First-principles data

With r²SCAN, we obtain for the Mn_Ru-N_i pair in Ru (ruthenium) [P6_3/mmc, #194] (supercell: 96 sites, separation: 1.78 Å, shared host neighbors: none, Ru neighbors of N: 3) a minimum N-Ru distance of 1.87 Å.
Calculations on manganese impurity atoms dissolved in OsAl [Pm-3m, #221] (rich limits from the elemental reference phases or the onset of spontaneous vacancy formation, neglecting secondary compound phases) with optB86b-vdW on r²SCAN geometries (remark: the same calculation in r2SCAN missed its lab check; this route is in doubt) yield a Q (V_Os mechanism, equilibrium, Os-rich, from the most stable site) of 4.36 eV and an activation energy for Os-vacancy-mediated diffusion at equilibrium under Al-rich conditions, referenced to the most stable site of 3.37 eV.
Calculations on the band of the antisymmetric Zn-O stretch of O bonded to Al and two Zn (mixed with the skeletal bend at Al bonded to two Cl and two O; one mode per cell) at the reacting site before the step O-H* + O-AlCl2* → (O)2AlCl* + HCl (earlier: AlCl3 monomer binds at O-H and loses Cl as HCl) on amorphous InGaZnO4 slab bearing 6.9 OH per square nanometer of surface (lateral cell size 1.2 nm²) with rev-vdW-DF2 (remark: such values missed their lab check in r2SCAN+rVV10; one small patch, and a learned potential made the glass; other bonds also changed, which the equation doesn't show) yield a band position (harmonic approximation) of 457 1/cm.
With G0W0@ωB97X-D3(BJ)//ωB97X-D3(BJ), we obtain for gaseous POBr2 (name: dibromooxophosphorus) (remark: not checked against measurements) an electron binding energy of occupied level 1, numbered downward from the highest with degenerate levels taken together of 9.9 eV, an electron binding energy of occupied level 2, numbered downward from the highest with degenerate levels taken together of 11.2 eV, an electron binding energy of occupied level 3, numbered downward from the highest with degenerate levels taken together of 11.6 eV, an electron binding energy of occupied level 4, numbered downward from the highest with degenerate levels taken together of 11.7 eV, an electron binding energy of occupied level 5, numbered downward from the highest with degenerate levels taken together of 12.0 eV and an electron binding energy of occupied level 6, numbered downward from the highest with degenerate levels taken together of 12.0 eV.
Calculations on an N atom (in C7H11HfN; bonded to 2 C and Hf, and to Hf of the surface) of the adsorbed product of the step O-H* + O-Hf(C5H5)(NMe2)2* → (O)2Hf(C5H5)(NMe2)* + HNMe2 (earlier: HfCp(NMe2)3 binds at O-H and loses NMe2 as HNMe2) on hydroxylated monoclinic HfO2(-111), with 2.3 terminal OH and 2.3 bridging OH per nm² (coverage 0.76 per nm²) with r²SCAN ΔSCF on r²SCAN+rVV10 geometries (remark: not checked against measurements; the product may have lower forms) yield a core-level shift of N 1s, referenced to N bonded to 2 C and Hf in isolated HfCp(NMe2)3, mean of 3 such atoms of 0.20 eV, a ΔEIS(N 1s) relative to N bonded to 2 C and Hf in gaseous HfCp(NMe2)3, averaged over 3 such atoms of 1.21 eV and a screening part of the nitrogen 1s chemical shift, ref. N bound to 2 C and Hf in gaseous (C5H5)Hf(NMe2)3, averaged over 3 such atoms of -1.01 eV.
With PBEsol, we obtain for the band of the Si-N stretch of N bonded to three Ga and Si (mixed with the symmetric Ga-N stretch of N bonded to three Ga and Si; one mode per cell) at the reacting site after the step SiMe3(NMe2) → SiMe3* + NMe2* on bare GaN(10-10) surface with no adsorbates (lateral cell size 1.0 nm²) (remark: not checked against measurements; the product may have lower forms; rough, from few k-points) an infrared intensity per cell, sum of the two in-plane polarizations of 0.8 km/mol.
Calculations on an O atom (bonded to 3 Ga; 3.19 Å from the defect) at interstitial H (charge -1; as a hydroxyl; nearest metals Ga at 2.4 Å, Ga at 2.4 Å, Ga at 2.9 Å, Ga at 3.3 Å and Ga at 3.4 Å) in amorphous Ga2O3 with r²SCAN (remark: such values missed their lab check; a learned potential made the glass; metals trap two of the electrons; includes a lasting rearrangement of the glass) yield a NQCC C_Q for ¹⁷O of 4.30 MHz and a quadrupolar asymmetry of 0.09.
Calculations on Ca-doped rock-salt BaO (2 Ca replacing Ba in 16 formula units) (one quasi-random cell, stress-free, space group Fmmm, pseudocubic axes a ≤ b ≤ c, single domain at 0 K and fixed strain) with r²SCAN+rVV10 with PBEsol's Born charges and ε∞ (remark: this method missed its lab check; a very soft mode makes the permittivity uncertain along one axis; functionals disagree on whether it's polar; its symmetry isn't settled) yield a smallest eigenvalue of the static dielectric tensor of 426, an intermediate principal value of the static permittivity tensor of 456 and a lower bound on the highest principal static permittivity of 260.